GdCuO<sub>2</sub> [R-3m, rhombohedral] was studied in r2SCAN meta-GGA, where its density equals 6.56 g/cm³, its energy above competing phases equals 22 meV/atom and its cohesive energy equals 5.90 eV/atom. Within r2SCAN+rVV10, Hg<sub>2</sub>Cd<sub>2</sub>GeS<sub>6</sub> [Cc, monoclinic] is found to have a density of 5.76 g/cm³, an energy above competing phases of 7 meV/atom and a cohesive energy of 2.91 eV/atom. Within r2SCAN+rVV10, CdPo [F-43m] is found to have a density of 7.08 g/cm³, an energy above competing phases of -179 meV/atom, a cohesive energy of 2.19 eV/atom and a states at Fermi level of 0.00 per eV per atom. Experiment gives it a density of 7.2 g/cm³ (sphalerite). Within r2SCAN meta-GGA, TiNi11Be8 [P4/mmm] is found to have a density of 6.90 g/cm³, an energy above competing phases of 5 meV/atom, a cohesive energy of 4.77 eV/atom and a states at Fermi level of 0.32 per eV per atom. Be<sub>4</sub>S<sub>5</sub> [C2/c, monoclinic] was studied in r2SCAN meta-GGA, where its density equals 2.37 g/cm³, its energy above competing phases equals 106 meV/atom and its cohesive energy equals 4.31 eV/atom. CaTa<sub>3</sub>ON<sub>5</sub> [P1, triclinic] was studied in r2SCAN meta-GGA, where its density equals 9.12 g/cm³, its energy above competing phases equals 59 meV/atom and its cohesive energy equals 6.88 eV/atom. CdSbP [P4<sub>1</sub>22, tetragonal] was studied in r2SCAN meta-GGA, where its density equals 5.44 g/cm³, its energy above competing phases equals 27 meV/atom and its cohesive energy equals 2.44 eV/atom. PtBe<sub>4</sub>Al [P6<sub>3</sub>mc, hexagonal] was studied in r2SCAN meta-GGA, where its density equals 7.24 g/cm³, its energy above competing phases equals 49 meV/atom, its cohesive energy equals 4.52 eV/atom and its states at Fermi level equals 0.21 per eV per atom. Within DFT (PBEsol), YTh<sub>3</sub>C<sub>4</sub> [Cmmm, orthorhombic] is found to have a density of 9.71 g/cm³, an energy above competing phases of 82 meV/atom and a states at Fermi level of 0.54 per eV per atom. Within r2SCAN+rVV10, C<sub>2</sub>Te [R-3m, rhombohedral] is found to have a density of 4.53 g/cm³, a cohesive energy of 5.93 eV/atom and a states at Fermi level of 0.004 per eV per atom. Ba<sub>4</sub>MgGe<sub>2</sub>N<sub>6</sub> [Fddd, orthorhombic] was studied in r2SCAN meta-GGA, where its density equals 5.54 g/cm³, its energy above competing phases equals -2 meV/atom and its cohesive energy equals 4.32 eV/atom. Pb<sub>3</sub>Hf<sub>2</sub>S<sub>7</sub> [Cmc2<sub>1</sub>, orthorhombic] was studied in r2SCAN+rVV10, where its density equals 6.82 g/cm³, its energy above competing phases equals 52 meV/atom and its cohesive energy equals 4.89 eV/atom. Ti<sub>4</sub>C<sub>2</sub>N [Cmmm, orthorhombic] was studied in r2SCAN meta-GGA, where its density equals 4.85 g/cm³, its energy above competing phases equals 47 meV/atom, its cohesive energy equals 6.74 eV/atom and its states at Fermi level equals 0.36 per eV per atom. Within r2SCAN meta-GGA, BaSiAt [I-4, tetragonal] is found to have a density of 4.69 g/cm³ and an energy above competing phases of 46 meV/atom. SrPt [P6<sub>3</sub>/mmc, hexagonal] was studied in r2SCAN+rVV10, where its density equals 8.67 g/cm³, its energy above competing phases equals -4 meV/atom, its cohesive energy equals 4.88 eV/atom and its states at Fermi level equals 0.36 per eV per atom. Within r2SCAN meta-GGA, Ge2Sb2S7 [Fdd2] is found to have a density of 2.56 g/cm³, an energy above competing phases of 20 meV/atom and a cohesive energy of 3.39 eV/atom.